First-principles data

- ZrOSe [R-3m]: r2SCAN+rVV10 formation energy -2.6 eV/atom
- SrCO3 (strontium carbonate) [P62]: r²SCAN formation energy -2.2 eV/atom; vs measured: SrCO3 (Pnma): formation enthalpy -1220.1 kJ/mol, or -2.5291 eV/atom (298 K)
- Sb2SiSe5 [Cmc21]: r2SCAN+rVV10 formation energy -0.3 eV/atom
- LaBiO2 [P21/m]: r2SCAN+rVV10 formation energy -2.5 eV/atom
- MgB12H9 [C2]: r²SCAN formation energy -0.2 eV/atom
- V2OCl4 [C2/m]: r2SCAN+U+rVV10 formation energy -1.7 eV/atom
- VZnC [P-3]: r²SCAN formation energy -0.3 eV/atom
- CSe2 (carbon diselenide) [C2/m], spin-paired calculation: r2SCAN+rVV10 formation energy 0.5 eV/atom
- V5Si4O13F2 [P1]: r2SCAN+rVV10 formation energy -2.9 eV/atom
- YAgTe2 [P3m1], spin-paired calculation: r2SCAN+rVV10 formation energy -1.1 eV/atom
- AgBi2Te4 [P3m1]: r2SCAN+rVV10 formation energy -0.2 eV/atom
- AlTi3S6 [P-1]: r²SCAN formation energy -1.5 eV/atom
- SrCu2(BO3)2 [I-42m]: r2SCAN+U formation energy -2.2 eV/atom
- Ti3O4 [P42/mnm]: r2SCAN+U formation energy -2.9 eV/atom
- Al2CrTe4 [P-3m1]: r²SCAN formation energy -0.5 eV/atom
- TaFeCoAl [F-43m]: r²SCAN formation energy -0.4 eV/atom
- In2Sn2O5 [P21/c]: r2SCAN+rVV10 formation energy -1.7 eV/atom
- Sc4Ni2C [Fd-3m]: GGA-PBEsol formation energy -0.4 eV/atom
- Zn2V2O7 (zinc pyrovanadate) [P-1]: r²SCAN formation energy -2.2 eV/atom
- LiZn2O2F [Cmc21]: r²SCAN formation energy -2.0 eV/atom
- ZrOS [P213]: r2SCAN+rVV10 formation energy -2.8 eV/atom
- Fe3Al4Si [C2/c], spin-paired calculation: r²SCAN formation energy 0.1 eV/atom
- SrPrMn2As2N [I4mm]: r²SCAN formation energy -1.0 eV/atom
- Ni2Al2Si [P-3m1]: r²SCAN formation energy -0.6 eV/atom